Simulation summary

formula & case & theory & remark & log10 of the relative uptake rate on Cu(111) versus SiO2 at 150 °C & log10 of the relative uptake rate on Cu(111) versus SiO2 at 250 °C \\
\hline
clean Cu(111) vs. amorphous SiO2 with 4.1 OH/nm² & initial uptake of tetraisopropoxohafnium after the inhibitor butanethiol (100 Pa; a layer with a one-molecule gap in each cell wherever it stays), precursor pressure of 10 Pa & transition-state theory on r2SCAN+rVV10 (no better than guessing on published processes) & this method missed its lab check on sticking probabilities; first steps on ideal surfaces, not a film's selectivity; one patch of a glass that a learned potential made; the slab has a lower form; this approach missed its lab check on selectivity; uptake on Cu(111) may be too high & -21.5 & -18.9 \\